crystal, symmetry, system, theory, remark, result
LiCu₂AsS₄(123) surface, I4̄, -, DFT (r2SCAN), may be polar, specific surface energy 0.44 J/m²
Ba₃₅MnO₃₆, P3m1, -, r²SCAN0, -, formation energy per atom -2.70 eV per atom
Hf₃Os₂Hg₂(001) surface, I4/mmm, slab: large, DFT (r2SCAN), -, meta-GGA (r2SCAN) adsorption energy for *H 0.44 eV
BaIr₄Al₅, P4/nmm, -, r²SCAN+rVV10, -, formation energy per atom -0.78 eV per atom
Ti3Mo3Hg, P4/nmm, -, DFT (r2SCAN), -, magnetic moment per atom 0.00 μB per atom
Li₂Au₃, P4₁32, -, DFT (r2SCAN), -, magnetic moment per atom 0.00 μB per atom
Fe₃Sn₄, C2/m, -, DFT (r2SCAN), -, mean atomic volume 19.1 Å³/atom
Li₄(BH₄)(NH₂)₃, I2₁3, -, DFT (r2SCAN), -, magnetic moment per atom 0.00 μB per atom
NaBaGeTaO6, F-43m, (211) surface, DFT (r2SCAN), -, specific surface energy 1.08 J/m²
Ba₂Cu₂ThS₅, C2/m, -, DFT (r2SCAN), -, calculated Eg^dir 1.24 eV
ScTiFe₄, F4̄3m, -, DFT (r2SCAN), -, rigidity modulus 82 GPa; Young's modulus 204 GPa
ordered GeSe₁.₅S₀.₅(110) surface, C2, -, band alignment in G0W0 (on r²SCAN's bands), from the mean of two faces 0.3 eV apart, ionisation potential of the most stable crystal face from one-shot GW 7.10 eV; electron affinity from one-shot GW 4.19 eV